{"compound": "In5ZnHf2Li4", "space_group": "I4/mmm", "method": "optB86b-vdW", "remark": "doubtful: it includes the strain energy of another functional's geometry", "enthalpy of mixing ΔH_mix from the P4/mmm end members Li2HfZn3 and Li2HfIn3 [meV atom⁻¹]": 3.921}